| crystal | system | method | remark | result |
|---|---|---|---|---|
| AlN(10-10), bare before modification, with each of 3.2 N per nm² replaced by 3 Br | 0.93 nm² surface cell | r2SCAN+rVV10 | a rebuilt layer, which a real surface needn't reach | average Bader charge before modification on lifted surface Al bonded to 3 added Br 2.50 e; mean Bader charge on the modified surface, lifted Al bonded to 3 added Br 2.40 e |
| amorphous HfO2 with 6.7 OH per nm², after adsorbing 0.8 HCl per nm² | 1.20 nm² cell | r2SCAN+rVV10 | a rebuilt layer, which a real surface needn't reach; one patch of a glass that a learned potential made | initial-state mean Bader charge of the surface hafnium atoms that go on to bond 1 added Cl 2.67 e; ⟨q_Bader⟩ after modification, surface Hf coordinated by 1 added Cl 2.71 e; starting mean length of the surviving Hf–O back bonds at surface Hf to which 1 added Cl will be bonded 2.102 angstrom; mean bond distance from surface Hf carrying 1 added Cl to its back-bonded O neighbors, intact bonds, after modification 2.184 angstrom |
| initially bare Cu(110), after adsorbing 16.7 N per nm² | 0.72 nm² cell | r2SCAN+rVV10 | a rebuilt layer, which a real surface needn't reach; the slab may be too thin | average Bader charge before modification on lifted surface Cu bonded to 2 added N 0.00 e; mean Bader charge on the modified surface, lifted Cu bonded to 2 added N 0.57 e; Cu–Cu distance prior to modification, averaged over the intact back bonds of a lifted surface Cu that ends up bound to 2 added N 2.504 angstrom; average length of the intact Cu–Cu back bonds after surface modification, for a lifted surface Cu bonded to 2 added N 2.631 angstrom |
| initially bare monoclinic ZrO2 (-111) surface at a HCl coverage of 10.5 nm⁻² | 1.33 nm² surface cell | r2SCAN+rVV10 | a rebuilt layer, which a real surface needn't reach | average Bader charge before modification on lifted surface O bonded to 3 added H -1.21 e; mean Bader charge on the modified surface, lifted O bonded to 3 added H -1.21 e |
| clean (10-10) surface of GaN following HCl adsorption to a coverage of 3.0 molecules/nm² | 0.99 nm² surface cell | r2SCAN+rVV10 | - | initial-state mean Bader charge of the surface gallium atoms that go on to bond 1 added Cl 1.55 e; ⟨q_Bader⟩ after modification, surface Ga coordinated by 1 added Cl 1.68 e; starting mean length of the surviving Ga–N back bonds at surface Ga to which 1 added Cl will be bonded 1.867 angstrom; mean bond distance from surface Ga carrying 1 added Cl to its back-bonded N neighbors, intact bonds, after modification 1.940 angstrom |
| Br/Al(111) with 7.3 Br atoms nm⁻² adsorbed on the originally clean surface | 0.83 nm² surface cell | r2SCAN+rVV10 | a rebuilt layer, which a real surface needn't reach | average Bader charge before modification on lifted surface Al bonded to 4 added Br 0.01 e; mean Bader charge on the modified surface, lifted Al bonded to 4 added Br 2.37 e |
| (0001) surface of α-Al2O3 with 7.3 HF per nm² adsorbed on the clean surface | 1.37 nm² surface cell | r2SCAN+rVV10 | a rebuilt layer, which a real surface needn't reach | average Bader charge before modification on lifted surface O bonded to 2 added H -1.71 e; mean Bader charge on the modified surface, lifted O bonded to 2 added H -1.31 e; d_avg of uncleaved oxygen–aluminum back bonds before the surface is modified (surface O subsequently raised and coordinated by 2 added H) 1.687 angstrom; average length of the remaining back bonds to Al on the modified surface, for lifted surface O binding 2 added H 1.893 angstrom |